Crystal & Space group & System & Theory & Remark & Result \\
\hline
Al(CH$_3$)$_2$Cl adsorbed on the Ni(111) surface & - & - & optB88-vdW//rev-vdW-DF2 & the same calculation in rev-vdW-DF2 missed its lab check; a bond is so stretched that an adsorbate may be little more than its pieces; a pose with a barely broken bond is lower; some starts fell apart, so it may be short-lived & E$_{ads}$ (negative if bound) -1.47 eV; reaction energy to form it from solid aluminum and gaseous CH$_4$, HCl and H$_2$ -1.54 eV \\
beta-Ga$_2$O$_3$ & C2/m & point defect Cl$_\text{O}$, threefold-coordinated O site with two octahedral Ga neighbors, +1 charge state, free-carrier scattering neglected, defect concentration 1 × 10²⁰ cm⁻³ & PBEsol (partly with r2SCAN force constants) + T-matrix and Boltzmann transport & the same calculation in r2SCAN missed its lab check on dopants that give free carriers; the defect's scattering is probably a little low; the longest shear waves are probably too slow & average rate of phonon scattering by defects at 1 THz 0.18 ns⁻¹ \\
pristine TiN(100) & - & MoO2Cl2 adsorbed on a full inhibitor layer of 1-hexyne (bound by BuCCH → C6H9* + ½ H2; 5.6 per nm²), less one molecule per cell,, surface cell area 1.78 nm², p = 10 Pa & transition-state theory on r2SCAN+rVV10 & not checked against measurements; it binds more strongly between the inhibitors; with estimated vibrations & log10 of the fractional coverage of physisorbed or chemisorbed intact molecules in equilibrium with the gas at 400 °C, not counting reactions -8.2 \\
single Sn atom on a freestanding hexagonal-phase SiO$_2$ bilayer, pristine & - & as adsorbed & r2SCAN+rVV10 & - & q$_{Bader}$(Sn) 0.03 e; Hirshfeld atomic spin moment, Sn 1.82 μ_B; total spin moment of the cell 2 μ_B; nearest-neighbour Sn–O distance 2.71 angstrom \\